First-principles data

nickel silicide (NiSi) (Pnma, No. 62), Co randomly substituted for Ni, 12.0 defects per 100 lattice sites, i.e. 24% of the Ni sublattice / r²SCAN on PBEsol geometries / rough share of the projected density of states at the Fermi level (on Ni) 55 % / rough share of the projected density of states at the Fermi level (on Si) 15 % / rough share of the projected density of states at the Fermi level (on Co) 30 %
NiAl (Pm-3m), randomly placed F atoms on Ni sites, 2.8 per 100 lattice sites, or 6% of the Ni sites / r²SCAN on PBEsol geometries (remark: many defects may have changed form on relaxing) / rough share of the projected density of states at the Fermi level (on Ni) 90 % / rough share of the projected density of states at the Fermi level (on Al) 9 % / rough share of the projected density of states at the Fermi level (on F) 1 %
Ir (Fm-3m, No. 225), Ti randomly substituted for Ir, c = 5.8/100 per lattice site / r²SCAN on PBEsol geometries / rough share of the projected density of states at the Fermi level (on Ir) 97 % / rough share of the projected density of states at the Fermi level (on Ti) 3 %
Ru (P6_3/mmc, No. 194), Ti randomly substituted for Ru, c = 6.2/100 per lattice site / r²SCAN on PBEsol geometries / rough share of the projected density of states at the Fermi level (on Ru) 95 % / rough share of the projected density of states at the Fermi level (on Ti) 5 %